DFT results

With HSE, we obtain for rhombohedral Ti2Mo5 in R-3m (remark: doubtful: it includes the strain energy of another functional's geometry) an enthalpy of formation of -0.10 eV atom⁻¹. Calculations on Ta3V3SiGe2 in P-62m with MS2 (remark: doubtful: it includes the strain energy of another functional's geometry) yield an enthalpy of formation of -0.47 eV atom⁻¹. Calculations on orthorhombic RuSbP in Pmn21 with HSE (remark: doubtful: it includes the strain energy of another functional's geometry) yield an enthalpy of formation of -0.57 eV atom⁻¹. With r²SCAN, we obtain for monoclinic BaAs3 in C2/m an enthalpy of formation of -0.78 eV atom⁻¹. With SevenNet-0 (machine-learned potential), we obtain for rhombohedral Pt2NiAl4 in R-3m an enthalpy of formation of -0.90 eV atom⁻¹. Calculations on V3Mo in Fm-3m with MACE-MPA-0 (machine-learned potential) yield an enthalpy of formation of -0.07 eV atom⁻¹. With HSE, we obtain for orthorhombic BaZn2O3 in Immm an enthalpy of formation of -1.88 eV atom⁻¹. With PET-OMat-S (machine-learned potential), we obtain for tetragonal Fe3Co2Pd in P4/mmm an enthalpy of formation of -0.03 eV atom⁻¹. Calculations on tetragonal KNa2VSe4 in I-42m with PET-OMAD-S (machine-learned potential) yield an enthalpy of formation of -0.89 eV atom⁻¹. Calculations on hexagonal Sc6MnAs2 in P-62m with r²SCAN yield an enthalpy of formation of -0.74 eV atom⁻¹. With SevenNet-l3i5 (machine-learned potential), we obtain for trigonal CoNiCu2 in P3m1 an enthalpy of formation of 0.01 eV atom⁻¹. With r²SCAN, we obtain for cubic TiPdZnAl in F-43m an enthalpy of formation of -0.54 eV atom⁻¹. With r2SCAN-L, we obtain for triclinic ordered CuAlTe0.5Se0.5S in P1 (remark: doubtful: it includes the strain energy of another functional's geometry) an enthalpy of formation of -0.72 eV atom⁻¹. With r²SCAN, we obtain for InAlS2 in C2/m (remark: doubtful: it includes the strain energy of another functional's geometry) an enthalpy of formation of -0.97 eV atom⁻¹. Calculations on Hf2NiCu3Ga2 in P3m1 with HSE (remark: doubtful: it includes the strain energy of another functional's geometry) yield an enthalpy of formation of -0.38 eV atom⁻¹. Calculations on hexagonal V4Pd3 in P6/mmm with GGA-PBEsol yield an enthalpy of formation of -0.02 eV atom⁻¹.